First-principles data

formula; theory; dimer formation energy from two monomers per dimer, negative if bound [eV]
gaseous AlFCl2; r²SCAN+rVV10; -2.11
gaseous GaF2(NMe2); r²SCAN+rVV10; -2.74